DFT results

Formula & Symmetry & Theory & Lowest optical phonon at the zone centre (negative if imaginary) [cm⁻¹] \\
\hline
orthorhombic Pt₁₄VTi & No. 44 & SevenNet-0 (machine-learned potential) & 26.14 \\